Simulation summary

- beta-ZrNI: rev-vdW-DF2 formation enthalpy -1.5 eV/atom
- Li$_{2}$FeO$_{3}$ (space group Cc, no. 9): r²SCAN+U density 3.75 g cm⁻³
- Li2Al2SeS3 (space group Pc): r2SCAN meta-GGA high-frequency dielectric constant ε$_{∞}$ (r2SCAN) 4.13
- MgB$_{4}$O$_{7}$ (space group Pmn2$_{1}$, no. 31): r2SCAN meta-GGA mean atomic volume 8 Å³/atom
- Ba4ZnRuO8 (space group C2/m): r2SCAN meta-GGA density 6.44 g cm⁻³, cohesive energy per atom 5.04 eV/atom, electronic density of states at the Fermi level N(E$_{F}$) 0.38 per eV per atom
- KMn5O10 (space group Pnnm): a learned potential, on a structure that the potential relaxed and DFT didn't MLIP-relaxed volume (no DFT relaxation) 11.64 Å³/atom, formation energy from a machine-learning potential on its own relaxed structure without DFT relaxation -1.872 eV/atom, MLIP energy above competing phases (MLIP-relaxed structure, no DFT relaxation) 73 meV per atom
- KMnFeF7 (space group Imma): r²SCAN+U density 3.16 g cm⁻³, energy relative to competing phases 13 meV per atom
- NiV$_{2}$O$_{6}$ (space group P4$_{2}$/mnm, no. 136): r²SCAN+U formation enthalpy -2.0 eV/atom
- Hf$_{3}$Pt (space group Pm$\bar{3}$n, no. 223): r2SCAN meta-GGA calculated band-gap energy 0.0 eV
- Cs$_{5}$SbBrCl (space group R3m, no. 160): r²SCAN+rVV10 formation enthalpy -1.3 eV/atom
- Ni$_{4}$GaGe (space group Pmn2$_{1}$, no. 31): GGA-PBEsol mean atomic volume 11 Å³/atom
- Ti$_{3}$Ta$_{2}$Al$_{15}$ (space group Fmmm, no. 69): GGA-PBE formation enthalpy -0.4 eV/atom
- (C$_{2}$H$_{6}$O$_{2}$Se)(CH$_{4}$O$_{2}$Se) (space group P1, no. 1): r²SCAN+D4 mean atomic volume 10 Å³/atom
- LiVN$_{2}$ (space group Fdd2, no. 43): r²SCAN+rVV10 density 4.05 g cm⁻³, cohesive energy per atom 5.01 eV/atom
- KMnF$_{4}$ (space group P2$_{1}$/c, no. 14): r²SCAN+U (remark: the magnetic order is undecided) magnetic moment 0.7 μ_B/atom
- UPtGa$_{2}$ (space group Cmcm, no. 63): GGA-PBE highest magnetic moment on any atom 2.09 μ_B, μ_0M_s 0.00 T, unsigned degree of spin polarisation at E$_{F}$ 0.0 %, ferromagnetic stabilization energy relative to the lowest competing magnetic order -11 meV per magnetic atom
- RbSb$_{2}$Se$_{4}$ (space group P$\bar{1}$, no. 2): r²SCAN+rVV10 magnetic moment 0.0 μ_B/atom
- LiCo$_{2}$F$_{8}$ (space group P$\bar{1}$, no. 2): r²SCAN+U highest magnetic moment on any atom 2.96 μ_B, μ_0M_s 0.00 T, ferromagnetic stabilization energy relative to the lowest competing magnetic order -28 meV per magnetic atom
- Re2RuC (space group P-6m2): r2SCAN meta-GGA formation enthalpy 0.0 eV/atom
- LaPtCu (space group P6$_{3}$/mmc, no. 194): GGA-PBEsol formation enthalpy -0.7 eV/atom
- AcRhTe (space group F-43m): r2SCAN meta-GGA (remark: the crystal is unstable) energy required to release solid Te 0.31 eV/atom
- PdAsP (space group P2$_{1}$3, no. 198): r2SCAN meta-GGA formation enthalpy -0.4 eV/atom
- LuCo$_{4}$B (space group P6/mmm, no. 191): r2SCAN meta-GGA mean atomic volume 12 Å³/atom
- NaFe$_{4}$Nb$_{3}$O$_{12}$ (space group P1, no. 1): r²SCAN+U magnetic moment 0.0 μ_B/atom
- FeVO$_{4}$ (space group Cc, no. 9): HSE06 hybrid DFT calculated band-gap energy 3.2 eV [experiment: FeVO4 (P-1): optical gap = 2.1 eV]
- Nb3Ni5Sb5 (space group I-4m2): GGA-PBE formation enthalpy -0.2 eV/atom
- EuSi(PO$_{4}$)$_{2}$ (space group P$\bar{3}$, no. 147): GGA-PBEsol PBEsol bandgap without the f bands for the valence state in the Hubbard-I approximation 5.8 eV
- Zr$_{4}$Rh$_{7}$Si$_{6}$ (space group Im$\bar{3}$m, no. 229): r2SCAN meta-GGA formation enthalpy -1.1 eV/atom
- AgLuAu2F6 (space group P-1): r2SCAN meta-GGA magnetic moment 0.0 μ_B/atom
- CaHfN$_{2}$ (space group R$\bar{3}$m, no. 166): HSE06 hybrid DFT formation enthalpy -1.6 eV/atom
- NaV2F6 (space group P312): r²SCAN+U fit to orders spin-wave bandwidth from exchange constants fitted to magnetic orderings 67 meV, Curie-Weiss temperature from energy mapping 112 K, magnon stiffness by total-energy mapping analysis 20 meV Å²
- GdRh$_{2}$GeSi (space group P4/mmm, no. 123): r2SCAN meta-GGA magnetic moment 0.0 μ_B/atom